Simulation summary

fluorinated monoclinic HfO2(-111), with 18.3 F per nm², C atom (bonded to 3 H and C; 1.4 Å above the adsorbate-free surface's top heavy atom) of intact adsorbed ZnEt2, coverage 0.76 per nm² by HSE06 ΔSCF on r²SCAN+rVV10 geometries (remark: not checked against measurements; the surface is metastable, as it has a lower form; a bond of the surface opens) => C 1s binding energy shift vs. C bonded to 3 H and C in gas-phase DEZ -0.09 eV
KTaO3 (space group Pm-3m), cubic perovskite structure, in shear on (110) along [1-10], other stresses relaxed by HSE06 on r²SCAN geometries (remark: past the first instability in r2SCAN; on a coarse k-mesh that may miss the band edges) => band gap at the r2SCAN maximum stress 2.49 eV
an extra Ir atom in amorphous WO3, mean over cells' lowest sites by HSE06 on r²SCAN geometries (remark: not checked against measurements; a learned potential made the glass; charge or spin leaves the guest in some cells) => (2+/3+) thermodynamic transition level above the valence band edge 2.69 eV
zinc-blende SiGe (space group F-43m), Pd on Si's site, an ordered alloy, charge -1, spin 1/2, about C1 symmetry, nucleus: Si with 4 Ge at 2.39 to 2.41 Å, 3.91 Å from the atom with the most spin by HSE06 (remark: not the lowest state that a search found; the ground state is unsure; sensitive to the k-mesh; rough, as it's sensitive to the k-mesh; the isotropic part lacks core polarization) => smallest-magnitude principal value of the ²⁹Si hyperfine tensor -22.5 MHz, ²⁹Si hyperfine parameter A_2 (principal values ordered by magnitude) -23.2 MHz, largest-magnitude principal value of the ²⁹Si hyperfine tensor -32.6 MHz
clean Ni(111), ordered monolayer of the amine C12H27N (R-NH2 → RNH2*, R = dodecyl), grafting density 3.85 molecules/nm², 1 per simulation cell by rev-vdW-DF2 (remark: this kind of calculation missed its lab check; such tilts were far too large) => off-normal tilt of the molecular chains 52 °
Si₃H₈* → SiH₃SiH₂SiH₂* + H* step on a NiSi(111) slab with Ni/Si termination and 1.3 iPr-amd per nm² already adsorbed, 1.54 nm² cell, iPr-amd: N,N'-diisopropylacetamidinate by rev-vdW-DF2 (remark: this method missed its lab check on clean surfaces' barriers; getting through the layer probably has a higher barrier) => activation barrier for the back reaction starting from separately adsorbed products 1.27 eV, transition-state energy relative to the gas-phase reactant -0.43 eV
gaseous Cu(acac)(SMe2), name: (acetylacetonato)(dimethyl sulfide)copper by G0W0@ωB97X-D3(BJ)//ωB97X-D3(BJ) (remark: not checked against measurements) => ionization energy of occupied level 1, counted from the highest, degenerate levels grouped 7.3 eV, ionization energy of occupied level 2, counted from the highest, degenerate levels grouped 7.8 eV, ionization energy of occupied level 3, counted from the highest, degenerate levels grouped 8.0 eV, ionization energy of occupied level 4, counted from the highest, degenerate levels grouped 8.6 eV, ionization energy of occupied level 5, counted from the highest, degenerate levels grouped 8.7 eV, ionization energy of occupied level 6, counted from the highest, degenerate levels grouped 9.8 eV
SiO₂(101) (α-cristobalite, 4.9 single silanols/nm²), band of the bend of OH bonded to Sn (mixed with the Si-O stretch of OH bonded to Si; motion of the slab's own bonds; the higher in wavenumber of 2 such; one mode per cell) at the reacting site before the step Sn-O-H* + HfCl4 → Sn-O-HfCl3* + HCl (earlier: SnCl4 binds at O-H and loses Cl as HCl, then H2O replaces the grafted group's Cl with OH, releasing HCl (three times)), computational cell 1.6 nm² in area by rev-vdW-DF2 (remark: not checked against measurements) => per-cell infrared absorption intensity for light polarized normal to the surface 31 km/mol